Compound	System	Functional	Remark	Result
hexafluorobutadiene adsorbed on chlorinated monoclinic HfO2(-111), with 2.3 terminal Cl and 6.9 bridging Cl per nm²	0.76 intact molecules per nm²	r2SCAN+rVV10	-	Bader charge on the adsorbate (net, positive for electron loss) -0.02 e; vacuum energy level shift on adsorption -0.13 eV
SiH3SiH2SiH2 on Co/Si-terminated CoSi(100) + 0.6 iPr-dad/nm² precoverage	1.56 nm² cell, iPr-dad: 1,4-diisopropyl-1,4-diazabutadiene	rev-vdW-DF2	an adsorbed state may be short-lived	Bader charge on the adsorbate (net) -0.05 e; work-function difference between the surface with and without the adsorbate 0.05 eV; ω_max of the adsorbate (harmonic) 2111 cm^-1
CH2CHCH adsorbed on Si-terminated MnP-type RhSi(011) (axes b < a < c) precovered with 10.1 Si per nm²	1.58 nm² cell	rev-vdW-DF2	the search may have missed a lower arrangement of the layer	Bader charge on the adsorbate (net) -2.47 e; work-function difference between the surface with and without the adsorbate -0.19 eV; ω_max of the adsorbate (harmonic) 2967 cm^-1
ClF3 adsorbed on fluorinated bixbyite In2O3(111), with 3.4 bridging F per nm²	coverage 0.56 per nm², intact	r2SCAN+rVV10	partly dissociated, with a bond stretched by over 18%; at best metastable, as a reacted form is lower in r2SCAN+rVV10	Bader charge on the adsorbate (net, positive for electron loss) -0.33 e; vacuum energy level shift on adsorption 0.37 eV
Zr(NEtMe)4 adsorbed on W(110), with half a layer of O in threefold hollows (2×1)	coverage 0.59 per nm², intact	r2SCAN+rVV10	at best metastable, as a reacted form is lower in r2SCAN+rVV10	Bader charge on the adsorbate (net, positive for electron loss) 0.33 e; ΔΦ_ads -1.38 eV
MoI4 adsorbed on CH3-precovered Mo(110) with 7.1 CH3 per nm²	lateral cell area: 1.12 nm²	rev-vdW-DF2	the layer rearranges into a higher form than its reference, and a lower one may exist; an adsorbed state may be short-lived	Bader charge on the adsorbate (net) -0.89 e; work-function difference between the surface with and without the adsorbate 1.37 eV; ω_max of the adsorbate (harmonic) 259 cm^-1
CoCp2 adsorbed on fluorinated monoclinic ZrO2(-111), with 18.0 F per nm²	coverage 0.75 per nm², intact	r2SCAN+rVV10	the gap nearly closes, so it's sensitive to the cell and method; the surface is metastable, as it has a lower form; a bond of the surface opens	Bader charge on the adsorbate (net, positive for electron loss) 0.97 e; vacuum energy level shift on adsorption -2.72 eV; size of the Hirshfeld-partitioned spin moment on the adsorbed species 0.00 μ_B
NF3 on chlorinated rutile TiO2(110) (2.6 terminal Cl and 2.6 bridging Cl per nm²)	0.87 intact molecules per nm²	r2SCAN+rVV10	-	Bader charge on the adsorbate (net, positive for electron loss) -0.01 e; vacuum energy level shift on adsorption -0.27 eV
SiH3SiH2SiH2 on Si-precovered (13.4 nm⁻²) Ni-terminated δ-Ni2Si(100), b<a<c	lateral cell area: 1.05 nm²	rev-vdW-DF2	the surface itself rearranges	Bader charge on the adsorbate (net) 0.06 e; work-function difference between the surface with and without the adsorbate -0.31 eV; ω_max of the adsorbate (harmonic) 2157 cm^-1
CH2CHCC adspecies on the Al termination of Ni2Al3(10-11)	-	rev-vdW-DF2	-	Bader charge on the adsorbate (net) -3.42 e; work-function difference between the surface with and without the adsorbate, one adsorbate per 1.21 nm² 0.20 eV; ω_max of the adsorbate (harmonic) 3002 cm^-1
H* on Al-terminated RuAl(100) pre-covered with 16.1 H nm⁻²	lateral cell area: 1.61 nm²	rev-vdW-DF2	the layer rearranges into a higher form than its reference, and a lower one may exist	Bader charge on the adsorbate (net) -0.44 e; work-function difference between the surface with and without the adsorbate 0.23 eV; ω_max of the adsorbate (harmonic) 1761 cm^-1
RhF2_ad on the RhAl(110) facet terminated by both Al and Rh and already bearing Cl adatoms at an areal density of 3.0 nm⁻²	lateral cell area: 1.01 nm²	rev-vdW-DF2	-	Bader charge on the adsorbate (net) -1.25 e; work-function difference between the surface with and without the adsorbate 0.06 eV; ω_max of the adsorbate (harmonic) 442 cm^-1
SiN(CH3)2 adsorbed on the Ru/Si-terminated (110) facet of RuSi with CsCl-type structure at an C precoverage of 6.2 per nm²	lateral cell area: 0.97 nm²	rev-vdW-DF2	the surface itself rearranges; the layer rearranges into a higher form than its reference, and a lower one may exist; an adsorbed state may be short-lived; may include a further rebuilding of the surface	Bader charge on the adsorbate (net) 0.56 e; work-function difference between the surface with and without the adsorbate -0.86 eV; ω_max of the adsorbate (harmonic) 3014 cm^-1
PtCl2(CO)2 adsorbed on Si-terminated PtSi(011) (axes b < a < c) precovered with 17.7 Pt per nm²	1.58 nm² cell	rev-vdW-DF2	the surface itself rearranges; an adsorbed state may be short-lived	Bader charge on the adsorbate (net) -0.46 e; work-function difference between the surface with and without the adsorbate 0.34 eV; ω_max of the adsorbate (harmonic) 1878 cm^-1
NO on Cp-precovered Rh(111) (1.9 Cp/nm²)	lateral cell area: 1.57 nm²	rev-vdW-DF2	-	Bader charge on the adsorbate (net) -0.59 e; work-function difference between the surface with and without the adsorbate 0.17 eV; ω_max of the adsorbate (harmonic) 1404 cm^-1
AsH3(ads) on clean Ni(111)	1.20 intact molecules per nm²	r2SCAN+rVV10	at best metastable, as a reacted form is lower in r2SCAN+rVV10	Bader charge on the adsorbate (net, positive for electron loss) 0.17 e; ΔΦ_ads -0.78 eV; size of the Hirshfeld-partitioned spin moment on the adsorbed species 0.00 μ_B
SiFI adsorbed on Si/Ti-terminated Ti5Si3(0001)	-	rev-vdW-DF2	the program warned about an electronic state	Bader charge on the adsorbate (net) -0.95 e; work-function difference between the surface with and without the adsorbate, one adsorbate per 1.44 nm² 0.15 eV; ω_max of the adsorbate (harmonic) 547 cm^-1
SiH2Cl2 on Si(100)-(2×1) with each dimer atom capped by a single Br	0.85 intact molecules per nm²	r2SCAN+rVV10	-	Bader charge on the adsorbate (net, positive for electron loss) -0.01 e; vacuum energy level shift on adsorption 0.05 eV
SiH2OCH3/HfSi(210) (Si termination, lattice parameters b < c < a)	-	rev-vdW-DF2	-	Bader charge on the adsorbate (net) -0.52 e; work-function difference between the surface with and without the adsorbate, one adsorbate per 1.07 nm² -0.67 eV; ω_max of the adsorbate (harmonic) 3038 cm^-1
HNMe2 adsorbed on hydroxylated α-Al2O3(1-102), with 4.1 terminal OH and 4.1 bridging OH per nm²	0.82 intact molecules per nm²	r2SCAN+rVV10	-	Bader charge on the adsorbate (net, positive for electron loss) -0.01 e; vacuum energy level shift on adsorption -0.40 eV
O2 adsorbed at the bare (001) face of monoclinic WO3	0.92 intact molecules per nm²	r2SCAN+rVV10	-	Bader charge on the adsorbate (net, positive for electron loss) 0.01 e; vacuum energy level shift on adsorption -0.18 eV; size of the Hirshfeld-partitioned spin moment on the adsorbed species 1.95 μ_B
CH2OH(ads) on Ru(10-15) at a preadsorbed TMM coverage of 2.2 nm⁻²	1.35 nm² cell, tmm: trimethylenemethane	rev-vdW-DF2	the layer rearranges into a lower form than its reference; the search may have missed a lower arrangement of the layer	Bader charge on the adsorbate (net) -0.26 e; work-function difference between the surface with and without the adsorbate 0.03 eV; ω_max of the adsorbate (harmonic) 3382 cm^-1
adsorbed NO on the Si-terminated (111) surface of NiSi2 at a preadsorbed Si coverage of 15.6 atoms nm⁻²	lateral cell area: 1.15 nm²	rev-vdW-DF2	the surface itself rearranges	Bader charge on the adsorbate (net) -2.17 e; work-function difference between the surface with and without the adsorbate -0.08 eV; ω_max of the adsorbate (harmonic) 759 cm^-1
COOH on Si-terminated ZrSi2(021) (cell axes c < a < b)	-	rev-vdW-DF2	-	Bader charge on the adsorbate (net) -0.81 e; work-function difference between the surface with and without the adsorbate, one adsorbate per 0.92 nm² -0.09 eV; ω_max of the adsorbate (harmonic) 3544 cm^-1
Ta(CH3OH)(CH3O)4N(ads) on nitrogen-terminated ε-TaN(10-11)	-	rev-vdW-DF2	some starts fell apart, so it may be short-lived	Bader charge on the adsorbate (net) -1.36 e; work-function difference between the surface with and without the adsorbate, one adsorbate per 1.96 nm² -0.73 eV; ω_max of the adsorbate (harmonic) 3040 cm^-1
Si2H6 adsorbed on the silicon-terminated (112) face of tetragonal MoSi2 already covered with 5.6 iodine atoms per square nanometer	lateral cell area: 1.24 nm²	rev-vdW-DF2	the surface itself rearranges; the search may have missed a lower arrangement of the layer	Bader charge on the adsorbate (net) -0.03 e; work-function difference between the surface with and without the adsorbate 0.02 eV; ω_max of the adsorbate (harmonic) 2163 cm^-1
CH2CH2OH/Ir(111) with 3.1 acac nm⁻² preadsorbed	1.61 nm² cell, acac: acetylacetonate	rev-vdW-DF2	the layer rearranges into a lower form than its reference; the layer has a lower arrangement that the search missed; the search may have missed a lower arrangement of the layer	Bader charge on the adsorbate (net) -0.07 e; work-function difference between the surface with and without the adsorbate -0.14 eV; ω_max of the adsorbate (harmonic) 3238 cm^-1
AlCl3I adsorbed on Al/Cu-terminated θ-CuAl2(101)	-	rev-vdW-DF2	some starts fell apart, so it may be short-lived	Bader charge on the adsorbate (net) -1.13 e; work-function difference between the surface with and without the adsorbate, one adsorbate per 1.41 nm² 0.54 eV; ω_max of the adsorbate (harmonic) 501 cm^-1
SiH2CH3 on acac-precovered (3.4 nm⁻²) Si-terminated CoSi2(111)	1.49 nm² cell, acac: acetylacetonate	rev-vdW-DF2	the surface itself rearranges; the layer has a lower arrangement that the search missed	Bader charge on the adsorbate (net) -0.07 e; work-function difference between the surface with and without the adsorbate 0.09 eV; ω_max of the adsorbate (harmonic) 3097 cm^-1
CHF3(ads) on clean Cu(100)	0.99 intact molecules per nm²	r2SCAN+rVV10	-	Bader charge on the adsorbate (net, positive for electron loss) -0.05 e; ΔΦ_ads 0.09 eV
trisilylamine adsorbed on α-cristobalite SiO2(101) with 4.9 Si-CH3 per nm²	0.61 intact molecules per nm²	r2SCAN+rVV10	-	Bader charge on the adsorbate (net, positive for electron loss) 0.01 e; vacuum energy level shift on adsorption 0.05 eV
Nb(CH3)3Cl2 adsorbed on Si-terminated NbSi2(10-12) precovered with 7.8 Cl per nm²	1.53 nm² cell	rev-vdW-DF2	the surface itself rearranges; an adsorbed state may be short-lived; the layer has a lower arrangement that the search missed	Bader charge on the adsorbate (net) 0.01 e; work-function difference between the surface with and without the adsorbate -0.09 eV; ω_max of the adsorbate (harmonic) 3045 cm^-1